DFT results

crystal  space group  method  height of the branch point above the valence-band top [eV]
ordered Ga0.5Al0.5N  P3m1  an estimate of the branch point  2.27